Simulation summary

Task: estimate the r²SCAN+rVV10 result for TlAlI₄ (space group P2₁/c).
Answer: hole mass along an axis tilted 27° from [101] 2.2 m_0, hole effective mass along b 3.6 m_0 and hole mass along an axis tilted 10° from [10−1] 4.0 m_0

Task: estimate the r2SCAN meta-GGA result for AuAlS₂ (space group Cc).
Answer: m_h* along c 0.24 m_0, hole effective mass along b 0.60 m_0 and m_h* normal to the bc plane 1.8 m_0

Q: What does r²SCAN+rVV10 give for TlErSe₂ (space group R-3m)?
A: The in-plane (ab) hole effective mass is 0.47 m_0 and the m_h* along c is 0.15 m_0.

Q: What does r²SCAN+rVV10 give for ordered AuGa₀.₅Al₀.₅Se₂ (space group I-4)?
A: The in-plane (ab) hole effective mass is 0.79 m_0 and the m_h* along c is 0.20 m_0.

Q: What does r2SCAN meta-GGA give for wollastonite (calcium metasilicate) (space group P-1)?
A: The m* of holes at 15° from the c-axis is 6.1 m_0 and the hole effective mass m_h* at 16° from the b* axis is 12 m_0.

Task: estimate the r2SCAN meta-GGA result for NaIO₃ (sodium iodate) (space group Pnma).
Answer: hole effective mass along the a axis 1.8 m_0, m_h* along c 2.1 m_0 and hole effective mass along b 4.9 m_0

Q: What does r²SCAN+rVV10 give for RbKZn2As2 (space group P-3m1)?
A: The in-plane (ab) hole effective mass is 0.27 m_0 and the m_h* along c is 6.8 m_0.

Q: What does r2SCAN meta-GGA give for BaReO₄Cl (space group Pmn2₁)?
A: The hole effective mass along the a axis is 1.3 m_0 and the m_h* along c is 2.4 m_0.